## Ag2HgSnTe3S in Cm
HSE06 with spin-orbit coupling results
HSE06 spin splitting at the conduction band minimum: 66 meV
CBM k-linear spin-splitting strength (HSE06+SOC): 1.86 eV Å
relative weight of the Rashba component in the HSE06 conduction-band-edge spin texture: 94 %
proportion of conduction band edge spin polarization along one axis, HSE06 hybrid functional: 66 %
overall single-axis fraction of the CBM spin texture (HSE06): 64 %
valley splitting at the valence band maximum (HSE06): 0.000 meV